Simulation summary

Compound	Space group	Functional	Static refractive index n(0)	High-frequency dielectric constant	RI at 589 nm	Birefringence Δn at long wavelengths	Birefringence at a wavelength of 589 nm	V-number
LiEuNiF6	P-31c	r2SCAN+U shifted to the HSE06 gap	1.52	2.31	1.54	0.024	0.032	28